DFT results

formula & theory & remark & ρ [g/cm^3] & Young's modulus [GPa] & mean number of nearest neighbours around a cation & average bond length [angstrom] & formation energy E_f [eV atom⁻¹] \\
\hline
a-Al0.33Sr0.3Hf0.28Zr0.09O1.08N0.3 & r2SCAN+rVV10 & a learned potential made the glass & 5.625 & 106 & 5.40 & 2.211 & -2.96 \\
amorphous Sn58Al23In19 oxide & r2SCAN+rVV10 & a learned potential made the glass & 6.087 & 138 & 5.61 & 2.039 & -2.06 \\